When the reaction Mo((CH3)3CN)2(N(CH3)2)2* → Mo(CH3C(CH2)(CH3)N)((CH3)3CN)(N(CH3)2)2* + H* on Mo(110) precovered with 9.1 H per nm² (1.75 nm² cell) is calculated with r²SCAN+rVV10//rev-vdW-DF2 (remark: the same calculation in rev-vdW-DF2 missed its lab check on clean surfaces' barriers), the E<sub>a</sub> from the adsorbed reactant is 0.99 eV, the E<sub>TS</sub> relative to the gas-phase reactant is -3.81 eV and the change in apparent activation energy relative to the clean surface, both measured from the gas phase is 0.67 eV.
When cyclo[C(CH<sub>3</sub>)(NCH<sub>3</sub>)N(CH<sub>3</sub>)SiH]* → cyclo[C(CH<sub>3</sub>)(NCH<sub>3</sub>)N(CH<sub>3</sub>)Si]* + H* on Ir(111) is calculated with RPBE//rev-vdW-DF2 (remark: a bond is so stretched that an adsorbate may be little more than its pieces), the E<sub>a</sub> from the adsorbed reactant is 0.44 eV.
When the reaction CH3C(CH)OH* → CH2C(CH)OH* + H* on Ru(10-11) is calculated with rev-vdW-DF2 (remark: this method missed its lab check), the E<sub>a</sub> from the adsorbed reactant is 0.60 eV.
We ran optB88-vdW//rev-vdW-DF2 on the reaction SiCl2N(C(CH3)(NCH3))(CH3)* → Me-amd* + SiCl2* on Si-terminated CoSi2(111) (Me-amd: N,N'-dimethylacetamidinate) (remark: the same calculation in rev-vdW-DF2 missed its lab check) and found that its E<sub>a</sub> from the adsorbed reactant is 0.80 eV.
We ran rev-vdW-DF2 on the reaction (Cp)* → cyclo[CCHCHCHCH]* + H* on Al-terminated Al3Ti(110) (remark: this method missed its lab check) and found that its E<sub>a</sub> from the adsorbed reactant is 1.02 eV.
When Ta(C<sub>2</sub>H<sub>5</sub>)F<sub>4</sub>* → TaF<sub>4</sub>* + C<sub>2</sub>H<sub>5</sub>* on Al-terminated Al<sub>3</sub>Ta(110) is calculated with r²SCAN+rVV10//rev-vdW-DF2 (remark: the same calculation in rev-vdW-DF2 missed its lab check; the saddle has no imaginary mode on a rigid slab; the saddle is mainly another motion than the bond's breaking), the E<sub>a</sub> from the adsorbed reactant is 0.60 eV.
We ran RPBE//rev-vdW-DF2 on the reaction SiCl2OCH(CH2N(CH3)2)(CH3)* → dmap* + SiCl2* on Ni/Si-terminated NiSi(111) (dmap: 1-dimethylamino-2-propoxide) and found that its E<sub>a</sub> from the adsorbed reactant is 0.48 eV.
We ran RPBE//rev-vdW-DF2 on the reaction SiFI* → SiI* + F* on Si-terminated PtSi(011) (axes b < a < c) and found that its E<sub>a</sub> from the adsorbed reactant is 0.70 eV.
When the reaction CO* → C* + O* on Al/Ni-terminated NiAl(110) precovered with 4.3 CO per nm² (0.94 nm² cell) is calculated with r²SCAN+rVV10//rev-vdW-DF2 (remark: the same calculation in rev-vdW-DF2 missed its lab check on clean surfaces' barriers), the E<sub>a</sub> from the adsorbed reactant is 1.61 eV, the reverse E<sub>a</sub> relative to isolated adsorbed products is 2.19 eV, the E<sub>TS</sub> relative to the gas-phase reactant is 0.19 eV and the change in apparent activation energy relative to the clean surface, both measured from the gas phase is 0.08 eV.
When the reaction RhCp(CO)* → Rh(CO)* + (Cp)* on Rh(111) is calculated with rev-vdW-DF2 (remark: this method missed its lab check; DFT didn't follow the whole path), the E<sub>a</sub> from the adsorbed reactant is 0.70 eV.
When the decomposition of chemisorbed or physisorbed C<sub>2</sub>H<sub>4</sub> to surface-bound CH<sub>2</sub>CH and H on Al/Co-terminated CoAl(110) is calculated with optB88-vdW//rev-vdW-DF2 (remark: the same calculation in rev-vdW-DF2 missed its lab check), the E<sub>a</sub> from the adsorbed reactant is 0.34 eV and the E<sub>TS</sub> relative to the gas-phase reactant is -0.91 eV.
We ran rev-vdW-DF2 on the reaction WHCp2* → WH(Cp)* + (Cp)* on W(110) (remark: this method missed its lab check) and found that its E<sub>a</sub> from the adsorbed reactant is 0.19 eV.
We ran rev-vdW-DF2 on bond cleavage in C<sub>2</sub>H<sub>5</sub>* yielding C<sub>2</sub>H<sub>4</sub>* and H* on the Mo/N-terminated (001) facet of β-phase Mo<sub>2</sub>N (remark: this method missed its lab check) and found that its E<sub>a</sub> from the adsorbed reactant is 0.40 eV.
When the dissociation of (CH3)2NNH2* into CH3N(CH3)NH* and H* on N-terminated ε-TaN(10-11) is calculated with r²SCAN+rVV10//rev-vdW-DF2 (remark: the same calculation in rev-vdW-DF2 missed its lab check), the E<sub>a</sub> from the adsorbed reactant is 0.43 eV and the E<sub>TS</sub> relative to the gas-phase reactant is -1.87 eV.
We ran RPBE//rev-vdW-DF2 on CH<sub>3</sub>C(N)NC(CH<sub>2</sub>)CHO* dissociation to CH<sub>3</sub>C(N)NC(CH<sub>2</sub>)CO* + H* at the (111) surface of copper and found that its E<sub>a</sub> from the adsorbed reactant is 1.05 eV.
When the reaction chd* → cyclo[CH2CHCHCHCHCH]* + H* on Si-terminated Mo5Si3(110) (chd: 1,3-cyclohexadiene) is calculated with optB88-vdW//rev-vdW-DF2 (remark: the same calculation in rev-vdW-DF2 missed its lab check; the barrier may be too low, as DFT didn't follow the whole path), the E<sub>a</sub> from the adsorbed reactant is 0.98 eV and the E<sub>TS</sub> relative to the gas-phase reactant is -0.80 eV.
We ran optB88-vdW//rev-vdW-DF2 on HCOOH* dissociation to CHOH* + O* at the (111) surface of nickel (remark: the same calculation in rev-vdW-DF2 missed its lab check) and found that its E<sub>a</sub> from the adsorbed reactant is 1.08 eV and its E<sub>TS</sub> relative to the gas-phase reactant is 0.37 eV.
We ran optB88-vdW//rev-vdW-DF2 on the reaction CH3C(CH3)NCCH* → CH3C(CH2)NCCH* + H* on Co/Si-terminated CoSi(100) (remark: the same calculation in rev-vdW-DF2 missed its lab check) and found that its E<sub>a</sub> from the adsorbed reactant is 0.58 eV and its E<sub>TS</sub> relative to the gas-phase reactant is -2.00 eV.
We ran RPBE//rev-vdW-DF2 on the reaction Al(C2H5)I2* → AlI2* + C2H5* on Al/Sc-terminated Al3Sc(111) and found that its E<sub>a</sub> from the adsorbed reactant is 1.21 eV and its E<sub>TS</sub> relative to the gas-phase reactant is 0.11 eV.
When H atom transfer from adsorbed CH<sub>3</sub>CH<sub>2</sub>CH to the Si-terminated (112) surface of tetragonal MoSi<sub>2</sub>, leaving CH<sub>3</sub>CH<sub>2</sub>C* is calculated with RPBE//rev-vdW-DF2, the E<sub>a</sub> from the adsorbed reactant is 0.83 eV.
We ran rev-vdW-DF2 on the surface reaction SiCl<sub>3</sub>I* → SiCl<sub>3</sub>* + I* on the Si-terminated IrSi(011) surface (axes b < a < c) (remark: this method missed its lab check) and found that its E<sub>a</sub> from the adsorbed reactant is 0.29 eV and its E<sub>TS</sub> relative to the gas-phase reactant is -0.34 eV.
We ran optB88-vdW//rev-vdW-DF2 on CHCHCH* → C<sub>2</sub>H<sub>2</sub>* + CH* on Al-terminated θ-CuAl<sub>2</sub>(001) (remark: the same calculation in rev-vdW-DF2 missed its lab check; a much lower path may exist) and found that its E<sub>a</sub> from the adsorbed reactant is 1.61 eV.
When the reaction Al(Me-amd)* → Al* + Me-amd* on Al/Ir-terminated IrAl(110) (Me-amd: N,N'-dimethylacetamidinate) is calculated with RPBE//rev-vdW-DF2 (remark: the saddle has no imaginary mode on a rigid slab; DFT didn't follow the whole path), the E<sub>a</sub> from the adsorbed reactant is 2.00 eV.
When CH<sub>3</sub>N(C)CHCN(CH)CH<sub>3</sub>* dissociation to CH<sub>3</sub>N(C)CHCN(C)CH<sub>3</sub>* + H* at the (0001) surface of cobalt is calculated with RPBE//rev-vdW-DF2, the E<sub>a</sub> from the adsorbed reactant is 0.30 eV.